{"compound": "In3AsSb2", "space_group": "I-4m2", "method": "M06-SX", "theoretical lowest direct bandgap [eV]": 0.200}
{"compound": "Ca3Cd6BiSb2", "space_group": "C2/m, monoclinic", "method": "HISS", "atomic volume [Å^3/atom]": 25.8}
{"compound": "CoPtSi2", "space_group": "Pmc21", "method": "r²SCAN", "EPC constant λ": 0.279, "electron MFP at 300 K [nm]": 9.342}
{"compound": "La2YGa", "space_group": "P4/mmm", "system": "on the lattice of La2YSn", "method": "r²SCAN", "remark": "doubtful", "mean density of states in a window of roughly ±0.2 eV centred on E_F [states/eV per atom]": 0.978}
{"compound": "NiCuTe", "space_group": "F-43m, cubic", "method": "GGA-PBEsol", "enthalpy of formation [eV per atom]": -0.10}
{"compound": "ordered MgSe0.5Te0.5", "space_group": "I-42d, tetragonal", "method": "LDA", "atomic volume [Å^3/atom]": 29.3}
{"compound": "ordered Cs0.5K0.5LiO", "space_group": "Cm, monoclinic", "method": "GGA-PBEsol", "electron band mass [m0]": 0.45}
{"compound": "NiAuAl2", "space_group": "P3m1", "method": "SevenNet-l3i5 (machine-learned potential)", "remark": "without LO-TO splitting", "maximum zone-center phonon frequency (no LO-TO splitting) [cm^-1]": 377}
{"compound": "In5N4Sb", "space_group": "R3m, rhombohedral", "method": "MACE-MPA-0 (machine-learned potential)", "bulk modulus B_0 [GPa]": 52}
{"compound": "Y3Ru2In", "space_group": "P4/mmm, tetragonal", "method": "LDA", "remark": "doubtful: it includes the strain energy of another functional's geometry", "enthalpy of formation [eV per atom]": -0.41}
{"compound": "Hf3Mg2", "space_group": "R-3m, rhombohedral", "method": "vdW-DF-C09", "atomic volume [Å^3/atom]": 20.9}
{"compound": "Rb2H2Te", "space_group": "C2/c, monoclinic", "method": "optB86b-vdW", "remark": "doubtful", "hole effective mass (harmonic mean over directions) [m0]": 3.110}
{"compound": "Tl3SbSe3", "space_group": "R3m", "method": "r²SCAN", "remark": "without LO-TO splitting", "maximum zone-center phonon frequency (no LO-TO splitting) [cm^-1]": 211}
{"compound": "SrIn3", "space_group": "R-3m, rhombohedral", "method": "PET-OMat-S (machine-learned potential)", "remark": "doubtful: it relaxed to a cell whose proportions differ from the given one's by over 8%", "wavenumber of the lowest-lying optical phonon at the Brillouin zone centre (negative if imaginary) [cm^-1]": 53.83}
{"compound": "Na2TeBr3Cl3", "space_group": "Cm, monoclinic", "method": "HSE12", "remark": "without LO-TO splitting", "maximum zone-center phonon frequency (no LO-TO splitting) [cm^-1]": 276}
{"compound": "CoPt2Fe2", "space_group": "I4mm, tetragonal", "method": "mBEEF", "remark": "doubtful: it includes the strain energy of another functional's geometry", "enthalpy of formation [eV per atom]": -0.32}
{"compound": "In6TeS5", "space_group": "Cm, monoclinic", "method": "HSE06+D3(BJ)", "bulk modulus B_0 [GPa]": 32}
{"compound": "ordered ScGa0.5Al1.5P3", "space_group": "P31m, trigonal", "method": "r²SCAN", "theoretical VBM–CBM gap [eV]": 1.98}
{"compound": "ordered In0.5Ga0.5P0.25Sb0.75", "space_group": "Cm, monoclinic", "system": "under 3 GPa", "method": "r²SCAN", "lattice constant a [Å]": 14.24, "b-axis lattice constant [Å]": 4.298, "cell length c [Å]": 7.446, "volumetric mass density [g/cm3]": 5.665, "mean nearest-neighbour (NN) spacing [Å]": 2.524, "smallest first-neighbour distance of gallium [Å]": 2.338}
{"compound": "ZnSe", "space_group": "P63mc, hexagonal", "method": "r²SCAN", "wavenumber of the lowest-lying optical phonon at the Brillouin zone centre (negative if imaginary) [cm^-1]": 21.51, "average electronic part of the relative permittivity": 6.385, "n_∞ (orientational average)": 2.527, "measured": "ZnSe (F-43m): electronic permittivity = 6.1 (300 K), refractive index = 2.41 (at 10600 nm)"}
{"compound": "SrSnSe2", "space_group": "R-3m, rhombohedral", "method": "GGA-PBEsol", "enthalpy of formation [eV per atom]": -1.21}
{"compound": "AgAlS2", "space_group": "P3m1", "system": "-1% biaxial strain in the (10-10) plane", "method": "r²SCAN", "remark": "without LO-TO splitting", "maximum zone-center phonon frequency (no LO-TO splitting) [cm^-1]": 450}
{"compound": "TeSO4", "space_group": "Ima2", "method": "r²SCAN", "atomic volume [Å^3/atom]": 15.1}
{"compound": "LaSn2Sb", "space_group": "P4/mmm, tetragonal", "method": "r²SCAN+SOC", "remark": "doubtful", "avg. Fermi velocity v_F [10⁵ m/s]": 6.930}